DFT results

1. Mo-Rh-Cu compound Mo₃Rh₂Cu₃ (R32): r²SCAN+rVV10 volume 13.7 Å3/atom
2. Ca2Al2O5 (Ima2), at 8 GPa: vdW-DF-C09 computed bandgap energy 3.91 eV